DFT results

DFT (LDA) predicts that the (1 1 0) surface of NaCl-type MgSe (slab thickness = 5.8 Å) (remark: doubtful: it includes the strain energy of another functional's geometry) has a surface energy γ of 1.0 J/m^2. DFT-PBE gives BaSrCuO3 [Pmmn] a cell length a of 3.686 Å, a b-axis length of 4.082 Å, a cell length c of 12.92 Å, a volumetric mass density of 5.748 g/cm³, a mean NN distance of 2.171 Å and a separation of the closest pair of atoms of 1.932 Å. PBE+D3(BJ) predicts that FeTaS4 [P-6m2] has a density of states within about 0.4 eV of the Fermi energy of 0.579 states/eV per atom, a spin polarization ratio near the Fermi energy of -13.41 % and a largest single-site spin moment (m_max) of 1.527 μB. DFT-HSE06 gives the (001) surface of alpha-TeO2 [P41212] (9.3 Å film) a CBM depth below vacuum of 2.5 eV.